crystal; system; functional; remark; result
gas-phase reaction SiF4(OH2) → SiF4 + H2O; -; ωB97M-V//PBE0-D3(BJ); "not checked against measurements; a ligand is only loosely held"; "bond dissociation enthalpy at 298 K 13.0 kJ/mol; Gibbs energy of reaction at 298 K and 1 bar -14 kJ/mol; Gibbs energy of reaction at 500 K and 1 bar -35 kJ/mol; Gibbs energy of reaction at 700 K and 1 bar -54 kJ/mol"
gas-phase reaction ZrCp2(OEt)2 → ZrCp2(OEt) + OEt; -; PBE0-D3(BJ); not checked against measurements; "bond dissociation enthalpy at 298 K 372.7 kJ/mol; reaction entropy at 298 K and 1 bar 216 J/(mol K)"
gas-phase reaction CBr → C + Br; -; PBE0-D3(BJ); -; "bond dissociation enthalpy at 298 K 347.2 kJ/mol; reaction entropy at 298 K and 1 bar 100 J/(mol K)"
the gas-phase reaction Ga(NMe2)2(OH) → Ga(NMe2)2 + OH; -; ωB97M-V//PBE0-D3(BJ); not checked against measurements; "bond dissociation enthalpy at 298 K 434.9 kJ/mol; Gibbs energy of reaction at 298 K and 1 bar 390 kJ/mol; Gibbs energy of reaction at 500 K and 1 bar 359 kJ/mol; Gibbs energy of reaction at 700 K and 1 bar 329 kJ/mol"
gas-phase reaction Si(iPr)F3 → SiF3 + iPr; -; CCSD(T)//PBE0-D3(BJ); -; bond dissociation enthalpy at 298 K 395.3 kJ/mol
gas-phase reaction WCl(OiPr)5 → W(OiPr)5 + Cl; -; ωB97M(2)//PBE0-D3(BJ); -; bond dissociation enthalpy at 298 K 346.6 kJ/mol
gas-phase reaction TaHCl4 → TaCl4 + H; -; PBE0-D3(BJ); not checked against measurements; "bond dissociation enthalpy at 298 K 236.8 kJ/mol; reaction entropy at 298 K and 1 bar 116 J/(mol K)"
gas-phase reaction Zr(NHiPr)(NMe2)3 → Zr(NMe2)3 + NHiPr; -; ωB97M-V//PBE0-D3(BJ); not checked against measurements; "bond dissociation enthalpy at 298 K 399.3 kJ/mol; Gibbs energy of reaction at 298 K and 1 bar 343 kJ/mol; Gibbs energy of reaction at 500 K and 1 bar 301 kJ/mol; Gibbs energy of reaction at 700 K and 1 bar 260 kJ/mol"
gas-phase reaction TaMe2 → TaMe + Me; -; ωB97M-V//PBE0-D3(BJ); a ground state's spin is unsure; "bond dissociation enthalpy at 298 K 297.5 kJ/mol; Gibbs energy of reaction at 298 K and 1 bar 257 kJ/mol; Gibbs energy of reaction at 500 K and 1 bar 230 kJ/mol; Gibbs energy of reaction at 700 K and 1 bar 203 kJ/mol"
gas-phase reaction Hf(MeCp)Br3 → Hf(MeCp)Br2 + Br; -; PBE0-D3(BJ); not checked against measurements; "bond dissociation enthalpy at 298 K 415.9 kJ/mol; reaction entropy at 298 K and 1 bar 146 J/(mol K)"
the gas-phase reaction Pt(CO)3(NH3) → Pt(CO)2(NH3) + CO; -; ωB97M-V//PBE0-D3(BJ); not checked against measurements; "bond dissociation enthalpy at 298 K 56.3 kJ/mol; Gibbs energy of reaction at 298 K and 1 bar 10 kJ/mol; Gibbs energy of reaction at 500 K and 1 bar -23 kJ/mol; Gibbs energy of reaction at 700 K and 1 bar -55 kJ/mol"
gas-phase reaction GaH(NMe2)2 → Ga(NMe2)2 + H; -; CCSD(T)//PBE0-D3(BJ); not checked against measurements; bond dissociation enthalpy at 298 K 349.4 kJ/mol
gas-phase reaction In(NH2)2(NMe2) → In(NH2)2 + NMe2; -; ωB97M-V//PBE0-D3(BJ); not checked against measurements; "bond dissociation enthalpy at 298 K 239.0 kJ/mol; Gibbs energy of reaction at 298 K and 1 bar 186 kJ/mol; Gibbs energy of reaction at 500 K and 1 bar 148 kJ/mol; Gibbs energy of reaction at 700 K and 1 bar 111 kJ/mol"
the gas-phase reaction BiH2(nPr) → BiH2 + nPr; -; PBE0-D3(BJ); not checked against measurements; "bond dissociation enthalpy at 298 K 189.4 kJ/mol; reaction entropy at 298 K and 1 bar 175 J/(mol K)"
gas-phase reaction Zr(NMe2)2(OiPr)2 → Zr(NMe2)(OiPr)2 + NMe2; -; CCSD(T)//PBE0-D3(BJ); not checked against measurements; bond dissociation enthalpy at 298 K 361.8 kJ/mol
gas-phase reaction ReEt(CO)5 → Re(CO)5 + Et; -; ωB97M(2)//PBE0-D3(BJ); -; bond dissociation enthalpy at 298 K 232.3 kJ/mol
gas-phase reaction TiCl2(NH2)2 → TiCl2(NH2) + NH2; -; PBE0-D3(BJ); not checked against measurements; "bond dissociation enthalpy at 298 K 326.0 kJ/mol; reaction entropy at 298 K and 1 bar 159 J/(mol K)"
gas-phase reaction HfCp2Me2 → HfCp2Me + Me; -; PBE0-D3(BJ); not checked against measurements; "bond dissociation enthalpy at 298 K 274.3 kJ/mol; reaction entropy at 298 K and 1 bar 180 J/(mol K)"
gas-phase reaction SiMe3(tBu) → SiMe3 + tBu; -; CCSD(T)//PBE0-D3(BJ); -; bond dissociation enthalpy at 298 K 349.0 kJ/mol
gas-phase reaction ZrF4(thf) → ZrF4 + THF; thf: tetrahydrofuran; r²SCAN-D4//PBE0-D3(BJ); not checked against measurements; bond dissociation enthalpy at 298 K 90.4 kJ/mol
gas-phase reaction BCl2(hmds) → BCl2 + hmds; hmds: bis(trimethylsilyl)amido; PBE0-D3(BJ); not checked against measurements; "bond dissociation enthalpy at 298 K 531.6 kJ/mol; reaction entropy at 298 K and 1 bar 219 J/(mol K)"
gas-phase reaction Si5H12 → Si(SiH3)3 + SiH3; -; PBE0-D3(BJ); -; "bond dissociation enthalpy at 298 K 298.6 kJ/mol; reaction entropy at 298 K and 1 bar 176 J/(mol K)"
gas-phase reaction GaMe2(CH2Ph) → GaMe2 + CH2Ph; -; ωB97M(2)//PBE0-D3(BJ); not checked against measurements; bond dissociation enthalpy at 298 K 273.1 kJ/mol
the gas-phase reaction PdCl2(cod) → PdCl(cod) + Cl; cod: 1,5-cyclooctadiene; CCSD(T)//PBE0-D3(BJ); not checked against measurements; bond dissociation enthalpy at 298 K 286.4 kJ/mol